With r²SCAN molecular dynamics, we obtain for one impact of a neutral 5 eV H atom on reconstructed amorphous Al2O3 with F (normal impact, in-plane distance from the aim point 1.32 Å for F (height 0.7 Å) and 1.45 Å for Al (depth 0.5 Å), sample at 0 K, depths referenced to the topmost host atom, negative outward) (remark: one trajectory, not a mean; a learned potential made the glass) a depth of the incident particle at 0.3 fs of -3.23 Å, a depth of the incident particle at 2.3 fs of -2.60 Å, a depth of the incident particle at 4.4 fs of -1.97 Å, a depth of the incident particle at 6.4 fs of -1.35 Å, a depth of the incident particle at 8.6 fs of -0.74 Å and a depth of the incident particle at 10.8 fs of -0.16 Å. Calculations on Ru segregant at the coincidence interface between Ir(111) and β-Si3N4(0001) (solute coverage 1 atom per 1.60 nm², 25:3 coincidence cell, 30° rotation, Si3N4 strained 3.2% and 3.2%) with DFT-r2SCAN (remark: not checked against measurements; an idealized interface, with no sites tried inside the Si3N4; the fracture surfaces are metastable) yield a ΔE_seg^s, bulk Ir substitutional site → Ir fracture surface (negative if segregation is favored) of -0.11 eV. With DFT-HSE06, we obtain for a Sn–H defect pair (Sn_Ga–H_i) in zinc-blende GaAs (charge +1, spin 1/2, about C3v symmetry, nucleus: Sn with 4 As at 2.60 to 2.95 Å, part of the defect and with the most spin) (remark: this charge is never the stable one) a Voronoi spin population of the atom of 0.330 electrons, a N_s↑ − N_s↓ in the atom's PAW sphere of 0.090 electrons, an integrated p spin density inside the atomic PAW sphere of 0.157 electrons and an atomic f spin population ρ_f (PAW sphere) of 0.001 electrons. With harmonic transition-state theory on rev-vdW-DF2, we obtain for the reaction BH3* + I* → BH2* + HI* on Mo(321) precovered with 6.3 I per nm² (1.11 nm² cell) (remark: this method missed its lab check on clean surfaces' barriers; the barrier may be too high, as the path starts above the reactants' lowest state; the layer rearranges into a higher form than its reference, and a lower one may exist) a log10(k_f/s⁻¹) at 200 °C, per site at unit coverages of -8.7, a log10(k_f/s⁻¹) at 300 °C, per site at unit coverages of -4.8 and a log10(k_f/s⁻¹) at 400 °C, per site at unit coverages of -2.1. Calculations on the vapor-phase conversion of ReCl5 and Al(CH3)3 into Re(CH3)Cl4 and Al(CH3)2Cl by exchange of ligands with transition-state theory with Eckart tunneling on r²SCAN-D4//ωB97X-D3(BJ) (remark: not checked against measurements; in ωB97M-V at 300 °C it's limited by collisions, so only an upper bound; a far lower saddle may exist; overstated, as the saddle lies below the reactants; a second search found a slower path, over a saddle; strong spin-orbit coupling is left out) yield a common logarithm of the high-pressure limiting rate coefficient in cm³ molecule⁻¹ s⁻¹ at 100 °C of -9.5, a common logarithm of the high-pressure limiting rate coefficient in cm³ molecule⁻¹ s⁻¹ at 200 °C of -9.5, a common logarithm of the high-pressure limiting rate coefficient in cm³ molecule⁻¹ s⁻¹ at 300 °C of -9.8 and a common logarithm of the high-pressure limiting rate coefficient in cm³ molecule⁻¹ s⁻¹ at 400 °C of -10.3. Calculations on B migration by the interstitial mechanism in alpha-quartz GeO2 in P3121 (path: the lowest for long-range travel along one line, charge +3) with DFT-HSE06 (remark: depends on the cell's size; a rival form or path lies close; not checked against measurements) yield a migration volume ΔV_m = ∂E_m/∂P of 2.9 Å3, a biaxial strain sensitivity of the activation energy for migration, (001) plane, tension positive of 36 meV/%, a lowest (signed) strain coefficient of the migration energy among orientations, under uniaxial tension along [100] of -6 meV/% and an upper limit over orientations of the slope of hopping barrier versus tensile strain, uniaxial loading along [100] of 41 meV/%. With r²SCAN molecular dynamics, we obtain for the recoil ejection of F from the surface of H-terminated Si(110) (initially one H per surface Si) with 9.6 H atoms per nm² replaced by F (PKA: F with 1 F–Si bond to the surface, depth from topmost atom: 0.05 Å, direction: outward normal, cell: 1.25 nm², temperature: 0 K) (remark: this method missed its lab check on differences between elements' cohesive energies) a minimum recoil kinetic energy needed to escape the surface of 7.05 eV and a threshold recoil energy / frozen-atom removal energy of 1.25. Calculations on the aqueous oxidation of the Si-Si bond of SiH(OH)-Si on an edge of a ten-atom cage cut from silicon and capped with H, as on a (100) face (a cluster model of silicon) by H2O2 with NH3 (3 further explicit waters, etchant at 1 mol/L, its parts already together, multistep oxidation) with ωB97M-V/SMD//B3LYP-D4 (remark: this method missed its lab check) yield a Gibbs energy of activation at 25 °C taken as the largest increase from the reactants or any preceding minimum of 47.9 kJ mol⁻¹ and a decadic logarithm of the Eyring–Polanyi rate per bond in s⁻¹ at 25 °C with the pre-formed etchant complex at 1 mol dm⁻³ of 4.4.